First-principles data

* CH₂CCHCC on η2-CuAl(001) with mixed Al/Cu termination (cell axes ordered b < c < a): rev-vdW-DF2 q_ads (Bader) -2.36 e, ΔΦ (after minus before adsorption) at one adsorbate per 1.23 nm² 0.22 eV, highest-frequency harmonic mode of the adsorbate 2999 cm⁻¹
* CuAu-I ordered In₀.₅Ga₀.₅As in P-4m2, No. 115, S–vacancy complex (S_{As}–Vac_{Ga}), chemically ordered alloy, most stable configuration at every charge state: HSE06 (remark: not checked against measurements) algebraically smallest eigenvalue of P_ij, the elastic dipole tensor, in the 0 charge state (positive if the crystal expands) -6.4 eV, P_2 (q = 0), elastic dipole tensor eigenvalue with P_1 ≤ P_2 ≤ P_3 (positive for expansion) -3.9 eV, maximum eigenvalue of the elastic dipole tensor P_ij for q = 0 (positive = expansive) 2.1 eV
* Ruddlesden-Popper phase Sr₅Hf₄O₁₃, Cmc2_1 (No. 36), relaxed to zero stress, a ≤ b along the ideal RP parent axes: PBEsol unit-cell edge length a 4.078 Å, lattice constant b 4.078 Å, length of lattice vector c 37.015 Å, V_cell/Z 307.72 Å^3
* NH₂-, OH- and NH-terminated amorphous Si₂N₂O (1.7, 3.4 and 3.4 per nm², respectively), surface O atom (bonded to H and Si, and to Ga of the adsorbate; donating an H bond to N; 0.9 Å below the adsorbate-free surface's top heavy atom) beside intact adsorbed GaMe3, surface concentration Γ = 0.85 nm⁻²: HSE06 ΔSCF on r2SCAN+rVV10 geometries (remark: its lab check passed, but had no case like this; one small patch, and a learned potential made the glass; the surface is metastable, as it has a lower form) O 1s core-level binding energy (CLBE, from the surface's pre-adsorption vacuum level, aligned to one measured peak) 537.36 eV, E_B(O 1s) − E_B(substrate O 1s) 1.04 eV
* β-carborundum, Al–P complex (Al_{Si}–P_{Si}), most stable geometry for each charge state: HSE06 (remark: not checked against measurements) ΔE^f (q = 0, hydrostatic, ΔV/V_0 = -1.5%) 18 meV, ΔE^f (q = 0, hydrostatic, ΔV/V_0 = +1.5%) -19 meV, formation energy relative to the unstrained crystal at -2% biaxial strain in the (001) plane, most stable orientation, defect charge 0 19 meV, formation energy relative to the unstrained crystal at +2% biaxial strain in the (001) plane, most stable orientation, defect charge 0 -55 meV, change in defect formation energy at -1% strain under uniaxial stress along [110] for charge state 0, most favorable orientation 5 meV, change in defect formation energy at +1% strain under uniaxial stress along [110] for charge state 0, most favorable orientation -17 meV
* amorphous In-Ga-O with In:Ga = 1:5, Ga atom (bonded to 4 O; 3.03 Å from the defect) at interstitial H (charge -1; as a hydroxyl; nearest metals Ga at 2.5 Å, Ga at 2.6 Å, Ga at 2.8 Å, Ga at 3.0 Å and Ga at 3.2 Å): r2SCAN (remark: such values missed their lab check; a learned potential made the glass; metals trap two of the electrons, and in HSE06 such forms are almost never as stable as charge +1; includes a lasting rearrangement of the glass) ⁷¹Ga QCC (C_Q) -8.0 MHz, η_Q 0.62
* Y substituting for Hf at the (-111) twin boundary in monoclinic HfO2, substituting for Hf 0.8 Å from the boundary plane, charge -1, one solute atom per 1.32 nm²: r2SCAN (remark: not checked against measurements; no finite-size charge correction; the two grains differ in potential) solute segregation energy, referenced to a substitutional site in bulk HfO₂ (negative values favour segregation) -0.39 eV
* freestanding (101)-oriented tetragonal ZrO₂ (P42/nmc) thin film with a thickness of 6 cation layers, indexed on a 3.6 × 3.6 × 5.2 Å cell, with 2 H2O taken up on each face, doped with 2 Gd for Zr and 1 O vacancy per 45 Å² cell, dopants in the second cation layer: one-shot HSE06 on r2SCAN+rVV10 orbitals and geometries (remark: the same calculation in r2SCAN+rVV10 missed its lab check; includes a lasting rearrangement of the host) E_seg relative to the slab center (negative favors segregation) -0.266 eV per Gd
* 1.6 O per nm² adsorbed on fully Cl-capped Ge(111) (one Cl on every topmost Ge), 1.25 nm² slab cell: r2SCAN+rVV10 (remark: a rebuilt layer, which a real surface needn't reach) mean Bader charge before modification of surface Ge bonded to 1 O of the added atoms 0.26 e, average Bader charge on surface Ge atoms with 1 added O, after surface modification 0.91 e, avg. Ge-Ge back bond length, surface before modification, intact bonds, surface Ge with 1 added O 2.445 Å, average backbond length to Ge after the modification for surface Ge bound to 1 of the added O (intact backbonds only) 2.436 Å
* iridium monosilicide in Pnma, No. 62, substitutional In on the Ir site, element-rich limits at μ_i = μ_i(pure element) or where a vacancy formation energy reaches zero, other compounds neglected: optB86b-vdW on r2SCAN geometries (remark: not checked against measurements) defect formation energy of dissolved In, Ir-rich chemical potentials, bulk In reference 1.72 eV, defect formation energy of dissolved In, Si-rich chemical potentials, bulk In reference 0.42 eV
* otherwise bare (10-10) surface of β-Si₃N₄ with 1.5 H adatoms per nm², 1.32 nm² slab cell: RPBE//r2SCAN+rVV10 change in vacuum level on surface modification, aligned to the potential in the slab interior -0.31 eV
* amorphous 3:1:2 indium-gallium-zinc oxide, O atom (bonded to 3 In and 1 Ga; 2.83 Å from the defect) at an O vacancy holding two H (charge 0; as two H on metals; the missing O was bonded to 1 In and 2 Zn; nearest metals Zn at 2.0 Å, In at 2.0 Å, Zn at 2.3 Å, In at 3.2 Å and Ga at 3.5 Å): HSE06 on r2SCAN geometries (remark: such values missed their lab check; a learned potential made the glass) ¹⁷O quadrupole coupling constant (C_Q) 3.09 MHz